DFT results

1. Ti3GeO8 in P-4m2, no. 115, gap: G0W0: derived from HSE06+D3, and from the Bethe-Salpeter equation (on r²SCAN's bands, from G0W0's gap), with any spin-orbit correction excitation energy of the lowest optically active exciton, including any spin-orbit correction 4.17 eV
2. Li3TlF6 in P31c, gap: G0W0: derived from HSE06, and from the Bethe-Salpeter equation (on r²SCAN's bands, from G0W0's gap), with any spin-orbit correction excitation energy of the lowest optically active exciton, including any spin-orbit correction 5.54 eV
3. TaBi2YBa4O12 in P2/m, no. 10, gap: G0W0: derived from the Bethe-Salpeter equation (on r²SCAN's bands, from G0W0's gap), with any spin-orbit correction excitation energy of the lowest optically active exciton, including any spin-orbit correction 2.45 eV